Simulation summary

[MEAM (force field)] tetragonal MnFeNi6 (space group P4/mmm), +0.8% equibiaxial strain in (001): energy relative to the unstrained cell = 0.965 meV/atom, mean in-plane stress, positive in tension = 1.702 GPa
[spline MEAM (force field)] bcc Ta, +2% equibiaxial strain in (001): energy relative to the unstrained cell = 11.26 meV/atom, mean in-plane stress, positive in tension = 4.715 GPa
[LDA] WTiO4 (space group Cmmm), +4.5% uniaxial strain along [100]: calculated band gap = 0.00 eV
[WC] KLaZrTiO6 (space group P2/m) (remark: doubtful): hole mass (harmonic mean over directions) = 1.388 m_e
[r²SCAN] Cd2SeTe (space group P-4m2): energy relative to the P3m1 structure = -5.97 meV/atom
[SevenNet-0 (machine-learned potential)] orthorhombic BaSrHfSnO6 (space group Pmmm): energy of formation = -2.83 eV/atom
[rVV10] orthorhombic ordered SnS0.5Se0.5 (space group Pmn2_1): volume = 27.4 Å³/atom
[GGA-PBEsol] Th2Al (space group I4/mcm): volume = 27.0 Å³/atom